First-principles data

Si3Ge (P-4m2) with a substitutional C concentration of 1.9×10²⁰/cm³ (1.56% of Ge lattice sites), ordered alloy phase, periodic dopants in the neutral charge state, undoped r2SCAN lattice vectors, spin-orbit effects omitted by TASK on r2SCAN geometries (remark: not checked against measurements) → separation above the conduction band edge of the valley at 0.33 of the way from Γ to Z, undoped host 0.254 eV, Δ(E_valley − E_CBM) on doping for the conduction valley at fraction 0.33 from Γ toward Z -0.009 eV